First-principles data

Fr<sub>4</sub>CmO<sub>4</sub> (space group No. 12) by HSE06 → theoretical band gap 1.82 eV